{"formula": "V2GaO6", "sg": "C2/m", "xc": "r2SCAN meta-GGA", "net moment [μB/atom]": 0.11}
{"formula": "hexagonal MnTe (manganese telluride)", "sg": "P63/mmc", "xc": "HSE06 hybrid DFT", "net moment [μB/atom]": 0.00}
{"formula": "trigonal Cu2FeAlO4 (copper iron aluminum oxide)", "sg": "P-31m", "xc": "HSE06 hybrid DFT", "remark": "doubtful: the run may have ended in a false, metastable or unconverged electronic or spin state", "net moment [μB/atom]": 0.46}
{"formula": "CoRh", "sg": "Pnma", "xc": "GGA-PBEsol", "net moment [μB/atom]": 0.99}
{"formula": "orthorhombic Sc-Hf-Ta-Co compound Sc3Hf2TaCo6", "sg": "Cmmm", "case": "using the Sc3Hf2TaIr6 cell parameters", "xc": "GGA-PBEsol", "net moment [μB/atom]": 0.08}
{"formula": "trigonal Co6PtGe4 (cobalt platinum germanide)", "sg": "P3m1", "case": "ε_biax = +3% in the (0001) plane", "xc": "PBEsol+SOC", "net moment [μB/atom]": 0.34}
{"formula": "cubic Cs2RuI6 (cesium ruthenium iodide)", "sg": "Fm-3m", "xc": "PBEsol+SOC", "net moment [μB/atom]": 0.20}
{"formula": "SrCuF6", "sg": "R-3m", "xc": "r2SCAN meta-GGA", "net moment [μB/atom]": 0.12}
{"formula": "rhombohedral Cr-Fe-Pt compound CrFe5Pt", "sg": "R3m", "case": "using the CrFe5Ni cell parameters", "xc": "r2SCAN meta-GGA", "remark": "doubtful", "net moment [μB/atom]": 1.87}
{"formula": "monoclinic Co-Pt-Ni-Al compound Co2Pt2NiAl", "sg": "C2/m", "case": "+3% uniaxial deformation along [001]", "xc": "GGA-PBEsol", "net moment [μB/atom]": 0.63}
{"formula": "monoclinic VSn2S6 (vanadium tin sulfide)", "sg": "C2/m", "xc": "DFT-LDA", "net moment [μB/atom]": 0.11}
{"formula": "LiLa2RuO6", "sg": "P21/c", "xc": "GGA-PBEsol", "net moment [μB/atom]": 0.30}
{"formula": "tetragonal Al2CoFeMn2Pt2", "sg": "P-4m2", "xc": "AM05", "net moment [μB/atom]": 1.13}
{"formula": "trigonal BaGdIO6", "sg": "P312", "xc": "r2SCAN+SOC", "net moment [μB/atom]": 0.78}
{"formula": "monoclinic CsCr5Se8 (cesium chromium selenide)", "sg": "C2/m", "case": "under 1.5 GPa pressure", "xc": "GGA-PBEsol", "remark": "doubtful: the k-mesh, or the interpolation on it, may be too coarse", "net moment [μB/atom]": 1.07}
{"formula": "trigonal BaIrPbO6 (barium iridium lead oxide)", "sg": "P312", "xc": "r2SCAN meta-GGA", "net moment [μB/atom]": 0.33}
{"formula": "orthorhombic Fe-Pt-Pd-Ni compound Fe3PtPdNi7", "sg": "Pmmm", "xc": "BEEF-vdW", "net moment [μB/atom]": 1.14}
{"formula": "Fe9Se8", "sg": "Fm-3m", "xc": "r2SCAN meta-GGA", "remark": "doubtful", "net moment [μB/atom]": 1.17}
{"formula": "Cr4Al11", "sg": "P-1", "case": "at 12 GPa", "xc": "PBEsol+SOC", "remark": "doubtful: the cells may differ in a second way, such as a distortion that only some of them made, so their differences needn't come from the stated change", "net moment [μB/atom]": 0.00}
{"formula": "tetragonal Fe-Pd-Cu compound FePd2Cu", "sg": "I4/mmm", "case": "uudd state", "xc": "HSE06 hybrid DFT", "net moment [μB/atom]": 0.00}
{"formula": "tetragonal C5CuN6ORu", "sg": "I4mm", "xc": "LAK", "net moment [μB/atom]": 0.07}
{"formula": "tetragonal Fe-Cu-Ni compound FeCu4Ni4", "sg": "I4/mmm", "xc": "GGA-PBEsol", "net moment [μB/atom]": 0.50}
{"formula": "triclinic CuV2O6 (copper vanadium oxide)", "sg": "P-1", "case": "ε_biax = -2.4% in the (001) plane", "xc": "GGA-PBEsol", "net moment [μB/atom]": 0.11}
{"formula": "tetragonal Mo-Ir-Co-Ni compound MoIrCo3Ni3", "sg": "P-4m2", "xc": "DFT-LDA", "net moment [μB/atom]": 0.32}